Calculations on LaPtGe2 (Immm) with r²SCAN yield a 4s orbital population per Ge atom (occupied states) of 1.4, an occupied Ge 4s band center relative to the Fermi level of -8.76 eV, a 4p orbital population per Ge atom (occupied states) of 2.7 and an occupied Ge 4p band center relative to the Fermi level of -3.22 eV.

With r²SCAN, we obtain for PdAu₄Sn (C2/m, monoclinic) an elastic stiffness C46 of 2.6 GPa.

Calculations on HgS (P42/mnm) with r2SCAN+rVV10 yield a density of electronic states at εF of 0.002 per eV per atom.

With r²SCAN, we obtain for GdGaF₆ (R3̄, rhombohedral) a mean atoms-in-molecules (AIM) basin volume for Gd of 15.0 Å3, a mean atoms-in-molecules (AIM) basin volume for Ga of 6.4 Å3 and a mean atoms-in-molecules (AIM) basin volume for F of 16.2 Å3.

With r²SCAN, we obtain for CoFeSe₄ (P2₁/c, monoclinic) a Fe–Se nearest-neighbor distance of 2.39 angstrom and a Co–Se nearest-neighbor distance of 2.45 angstrom.

Calculations on SnSeS (C2/m, monoclinic) with r2SCAN+rVV10 yield a shear modulus of 19.8 GPa, an E of 49.3 GPa, a Poisson's ratio σ of 0.25, a mass density of 5.07 g/cm^3, a K of 23.6 GPa and a universal anisotropy index (5G_V/GR + KV/KR − 6) of 6.1.

Calculations on CaYRh₂Ga (Imm2, orthorhombic) with r²SCAN yield a bulk modulus K of 97 GPa.

With r²SCAN, we obtain for Ac(OH)₂Cl (P2₁/m, monoclinic) an average volume per atom of 14.6 Å³/atom.

Calculations on VAu₃ (P4/mmm, tetragonal) with r²SCAN yield a bare plasma frequency ωpl of 4.69 eV, a Fermi velocity vF (rms) of 6.26 ×10⁵ m/s, a product of electrical resistivity ρ and carrier mean free path λ of 15.1 ×10⁻¹⁶ Ω m², a minimum plasma energy ħω_p of 4.11 eV, a maximum plasma energy ħω_p of 4.96 eV and a ρ × λ (best axis) of 13.4 ×10⁻¹⁶ Ω m².

With r²SCAN, we obtain for ZnAs₂ (I4₁22, tetragonal) a shortest As–As distance of 2.43 angstrom and a Zn–As nearest-neighbor distance of 2.55 angstrom.

With r2SCAN+U, we obtain for TlAg₂CrF₈ (P2/m, monoclinic) a highest spin moment in any atom-centred sphere of 2.38 μ_B.

With r2SCAN+rVV10, we obtain for Ni₂SbTe₂ (P6₃/mmc, hexagonal) an average net Bader charge per Ni atom of -0.09 e, an average net Bader charge per Sb atom of 0.36 e and an average net Bader charge per Te atom of -0.09 e.